Calculated properties

We ran ωB97X-D3(BJ) on gaseous AuCl(CNMe)⁻ (doublet, anion of: chloro(methyl isocyanide)gold) and found that its r(Au-Cl) is 2.338 Å, its distance between the central Au atom and a coordinating C atom is 1.984 Å and its C–Au–Cl valence angle is 177 °.